[DD-RSH-CAM] AgTaO3 in R-3c, interstitial Ag: charge-state transition level (3+/2+) referenced to the VBM = 1.51 eV, charge-state transition level (3+/2+) under the CBM = 2.73 eV, charge-state transition level (2+/+) referenced to the VBM = 1.91 eV, charge-state transition level (2+/+) under the CBM = 2.33 eV